Computed values

Q: What does r²SCAN give for parkerite-type Pd3Bi2Se2 (-1.5% [001] uniaxial strain)?
A: The average DOS within approximately ±0.4 eV of the Fermi level is 0.304 states/eV per atom, the strain energy E_s is 0.902 meV/atom and the axial stress under uniaxial loading (tensile positive) is -0.886 GPa.

Task: estimate the r²SCAN result for copper cadmium tin selenide (Cu2CdSnSe4) [Pmm2, no. 25].
Answer: average DOS within approximately ±0.4 eV of the Fermi level 0.158 states/eV per atom and total-energy difference E − E(ordered I-42m) 32.25 meV/atom